Simulation summary

Crystal; System; Theory; Remark; Result
amorphous In-Ga oxide (In:Ga = 1:5); "In atom (bonded to 6 O; 2.75 Å from the defect) at interstitial H (charge +1; as a hydroxyl; nearest metals Ga at 2.4 Å, Ga at 2.6 Å, In at 2.7 Å, Ga at 2.9 Å and Ga at 3.6 Å)"; r2SCAN meta-GGA; "such values missed their lab check, which had only other elements; a learned potential made the glass; the sign means little, as η is near 1"; "¹¹⁵In quadrupolar coupling constant C_Q -209 MHz; EFG asymmetry parameter η 0.90"
amorphous In-Ga-Zn-O (In:Ga:Zn = 3:1:2); In atom (bonded to 5 O at 2.05 to 2.31 Å), defect-free, quenched sample 1; HSE06 on r2SCAN geometries; "such values missed their lab check, which had only other elements; a learned potential made the glass"; ¹¹⁵In quadrupolar coupling constant C_Q -220 MHz
amorphous In-Ga-Zn-O (In:Ga:Zn = 1:3:2); "In atom (bonded to 5 O; 2.66 Å from the defect) at an O vacancy (charge +2; the missing O was bonded to 2 In, 1 Ga and 1 Zn; nearest metals Ga at 2.1 Å, In at 2.3 Å, Zn at 2.5 Å, In at 2.7 Å and Ga at 3.6 Å)"; HSE06 on r2SCAN geometries; "such values missed their lab check, which had only other elements; a learned potential made the glass; includes a lasting rearrangement of the glass"; ¹¹⁵In quadrupolar coupling constant C_Q 452 MHz
amorphous InGaZnO4 of low density (5.53 g/cm³); "In atom (with a share of the trapped electrons; neighbours O at 2.10, 2.18, 2.34 and 2.35 Å; nearest metal In at 3.03 Å; 3.65 Å from the defect) at interstitial H (charge -1; as a hydroxyl; nearest metals Ga at 2.4 Å, In at 2.8 Å, In at 2.8 Å, Ga at 2.9 Å and Zn at 2.9 Å)"; HSE06 on r2SCAN geometries; "such values missed their lab check, which had only other elements; a learned potential made the glass; it may ionize in a larger cell; metals trap two of the electrons, and in HSE06 such forms are almost never as stable as charge +1; includes a lasting rearrangement of the glass"; "¹¹⁵In quadrupolar coupling constant C_Q -377 MHz; EFG asymmetry parameter η 0.13"
amorphous In-Ga-Zn oxide (In:Ga:Zn = 2:1:3); "In atom (bonded to 6 O; 3.51 Å from the defect) at an O vacancy holding one H (charge +1; as H on metal; the missing O was bonded to 1 In and 2 Zn; nearest metals Zn at 2.0 Å, Zn at 2.2 Å, In at 2.5 Å, Zn at 3.0 Å and In at 3.1 Å)"; LAK on r2SCAN geometries; "such values missed their lab check, which had only other elements; a learned potential made the glass"; ¹¹⁵In quadrupolar coupling constant C_Q 207 MHz
amorphous In-Ga-Zn-O (In:Ga:Zn = 5:1:3); In atom (bonded to 6 O at 2.10 to 2.44 Å), defect-free, quenched sample 2; r2SCAN with semicore states; "such values missed their lab check, which had only other elements; a learned potential made the glass"; ¹¹⁵In quadrupolar coupling constant C_Q 127 MHz
amorphous In-Ga-Zn-O (In:Ga:Zn = 4:2:3); In atom (bonded to 5 O at 2.08 to 2.21 Å), defect-free, quenched sample 2; r2SCAN meta-GGA; "such values missed their lab check, which had only other elements; a learned potential made the glass"; "¹¹⁵In quadrupolar coupling constant C_Q 296 MHz; EFG asymmetry parameter η 0.10"
amorphous ternary oxide containing indium and zinc in a mole ratio of 1 to 3; "In atom (bonded to 6 O; 3.74 Å from the defect) at interstitial H (charge -1; as H on metal; nearest metals Zn at 1.6 Å, Zn at 1.7 Å, In at 2.7 Å, Zn at 2.7 Å and In at 2.8 Å)"; r2SCAN meta-GGA; "such values missed their lab check, which had only other elements; a learned potential made the glass; usually not the lowest form at this charge; the sign means little, as η is near 1"; "¹¹⁵In quadrupolar coupling constant C_Q 190 MHz; EFG asymmetry parameter η 0.99"
amorphous In-Ga-Zn-O (In:Ga:Zn = 1:3:6); "In atom (bonded to 5 O and 1 H; to 5 O without the defect; 2.44 Å from the defect) at interstitial H (charge -1; as H on metal; nearest metals Ga at 1.6 Å, In at 2.4 Å, Zn at 2.9 Å, Ga at 2.9 Å and Ga at 3.0 Å)"; LAK on r2SCAN geometries; "such values missed their lab check, which had only other elements; a learned potential made the glass; usually not the lowest form at this charge"; ¹¹⁵In quadrupolar coupling constant C_Q 301 MHz
amorphous In-Ga-Zn-O (In:Ga:Zn = 3:1:1); In atom (bonded to 6 O at 2.11 to 2.33 Å), defect-free, quenched sample 4; r2SCAN meta-GGA; "such values missed their lab check, which had only other elements; a learned potential made the glass"; "¹¹⁵In quadrupolar coupling constant C_Q -183 MHz; EFG asymmetry parameter η 0.24"
amorphous In-Ga-Zn-O (In:Ga:Zn = 10:1:1); In atom (bonded to 5 O at 2.10 to 2.19 Å), defect-free, quenched sample 1; HSE06 on r2SCAN geometries; "such values missed their lab check, which had only other elements; a learned potential made the glass"; ¹¹⁵In quadrupolar coupling constant C_Q 202 MHz
amorphous In-Ga-Zn-O (In:Ga:Zn = 2:1:1); "In atom (bonded to 5 O; to 6 O without the defect; 3.41 Å from the defect) at an O vacancy holding one H (charge -1; as H on metal; the missing O was bonded to 2 In and 1 Ga; nearest metals In at 1.9 Å, Ga at 2.1 Å, In at 2.3 Å, Zn at 2.7 Å and Zn at 3.2 Å)"; LAK on r2SCAN geometries; "such values missed their lab check, which had only other elements; a learned potential made the glass; it may ionize in a larger cell; metals trap two of the electrons, and in HSE06 such forms are almost never as stable as charge +1"; ¹¹⁵In quadrupolar coupling constant C_Q -266 MHz
amorphous In-Zn oxide (In:Zn = 1:2); "In atom (bonded to 4 O; to 5 O without the defect; 2.61 Å from the defect) at an O vacancy holding one H (charge +1; as H on metal; the missing O was bonded to 3 In and 1 Zn; nearest metals Zn at 2.1 Å, In at 2.1 Å, In at 2.6 Å, In at 3.1 Å and In at 3.2 Å)"; HSE06 on r2SCAN geometries; "such values missed their lab check, which had only other elements; a learned potential made the glass"; ¹¹⁵In quadrupolar coupling constant C_Q 321 MHz
amorphous ternary oxide containing indium and gallium in a mole ratio of 3 to 1; In atom (bonded to 6 O at 2.09 to 2.30 Å), defect-free, quenched sample 3; r2SCAN meta-GGA; "such values missed their lab check, which had only other elements; a learned potential made the glass"; "¹¹⁵In quadrupolar coupling constant C_Q 162 MHz; EFG asymmetry parameter η 0.47"
a-In2O3; "In atom (bonded to 5 O; 3.00 Å from the defect) at an O vacancy (charge 0; the missing O was bonded to 4 In; nearest metals In at 1.8 Å, In at 2.0 Å, In at 2.6 Å, In at 3.0 Å and In at 3.7 Å)"; HSE06 on r2SCAN geometries; "such values missed their lab check, which had only other elements; a learned potential made the glass; it may ionize in a larger cell"; ¹¹⁵In quadrupolar coupling constant C_Q 319 MHz
amorphous ternary oxide containing indium and gallium in a mole ratio of 1 to 1; "In atom (bonded to 6 O; 4.00 Å from the defect) at interstitial H (charge +1; as a hydroxyl; nearest metals In at 2.7 Å, Ga at 2.7 Å, In at 2.7 Å, Ga at 2.8 Å and In at 2.9 Å)"; LAK on r2SCAN geometries; "such values missed their lab check, which had only other elements; a learned potential made the glass; includes a lasting rearrangement of the glass; the sign means little, as η is near 1"; ¹¹⁵In quadrupolar coupling constant C_Q 153 MHz
amorphous In-Ga-Zn-O (In:Ga:Zn = 5:1:6); "In atom (bonded to 6 O; 3.91 Å from the defect) at an O vacancy (charge +2; the missing O was bonded to 1 In and 3 Zn; nearest metals Zn at 2.0 Å, In at 2.3 Å, Zn at 2.4 Å, Zn at 2.5 Å and In at 3.6 Å)"; LAK on r2SCAN geometries; "such values missed their lab check, which had only other elements; a learned potential made the glass; the sign means little, as η is near 1"; ¹¹⁵In quadrupolar coupling constant C_Q -176 MHz
amorphous In-Ga oxide (In:Ga = 1:2); "In atom (bonded to 6 O; 2.39 Å from the defect) at an O vacancy (charge +2; the missing O was bonded to 2 In and 1 Ga; nearest metals Ga at 2.1 Å, In at 2.4 Å, In at 2.7 Å, Ga at 3.0 Å and Ga at 3.4 Å)"; HSE06 on r2SCAN geometries; "such values missed their lab check, which had only other elements; a learned potential made the glass"; ¹¹⁵In quadrupolar coupling constant C_Q -203 MHz
amorphous ternary oxide containing indium and zinc in a mole ratio of 1 to 1; "In atom (bonded to 5 O; 3.94 Å from the defect) at an O vacancy holding two H (charge +2; as one H on metal and a hydroxyl; the missing O was bonded to 4 In; nearest metals In at 2.0 Å, In at 2.1 Å, In at 2.4 Å, In at 2.6 Å and In at 3.5 Å)"; LAK on r2SCAN geometries; "such values missed their lab check, which had only other elements; a learned potential made the glass"; ¹¹⁵In quadrupolar coupling constant C_Q -387 MHz
amorphous ternary oxide containing indium and zinc in a mole ratio of 2 to 1; "In atom (neighbours O at 2.07, 2.07, 2.11, 2.16 and 2.36 Å; nearest metal Zn at 3.11 Å; 2.34 Å from the defect) at an O vacancy (charge +2; the missing O was bonded to 4 In; nearest metals In at 2.0 Å, In at 2.1 Å, In at 2.3 Å, In at 2.6 Å and In at 3.4 Å)"; LAK on r2SCAN geometries; "such values missed their lab check, which had only other elements; a learned potential made the glass"; "¹¹⁵In quadrupolar coupling constant C_Q -195 MHz; EFG asymmetry parameter η 0.54"
amorphous In-Ga-Zn-O (In:Ga:Zn = 4:1:1); "In atom (bonded to 5 O; 2.72 Å from the defect) at an O vacancy holding two H (charge +2; as one H on metal and a hydroxyl; the missing O was bonded to 3 In and 1 Zn; nearest metals Zn at 1.9 Å, In at 2.1 Å, In at 2.2 Å, In at 2.4 Å and In at 3.6 Å)"; HSE06 on r2SCAN geometries; "such values missed their lab check, which had only other elements; a learned potential made the glass"; ¹¹⁵In quadrupolar coupling constant C_Q 334 MHz
amorphous In-Ga-Zn-O (In:Ga:Zn = 1:2:1); "In atom (bonded to 6 O; to 5 O without the defect; 3.87 Å from the defect) at an O vacancy (charge +2; the missing O was bonded to 2 In and 1 Ga; nearest metals Ga at 2.0 Å, In at 2.0 Å, In at 2.9 Å, In at 3.4 Å and Ga at 3.5 Å)"; LAK on r2SCAN geometries; "such values missed their lab check, which had only other elements; a learned potential made the glass; includes a lasting rearrangement of the glass"; ¹¹⁵In quadrupolar coupling constant C_Q 197 MHz